Calculated properties

Crystal; Space group; Functional; Result
SrAg2GeSi; I4mm; PET-OMat-S (machine-learned potential); volume 21.3 Å³/atom
Fe₃CoPdIr; P3m1; PET-OMat-S (machine-learned potential); "elastic constant C44 40.86 GPa; Poisson's ratio (Hill average) 0.405; longitudinal speed of sound in a polycrystal 4.373 km/s; transverse speed of sound in a polycrystal 1.744 km/s; elastic Debye temperature 249.8 K"
Ag2UF6; P-62m; PBEsol; lowest optical phonon at the zone centre (negative if imaginary) 20.96 cm⁻¹
Pd₃Mg₇; Im3̄m; PBEsol; formation energy -0.40 eV/atom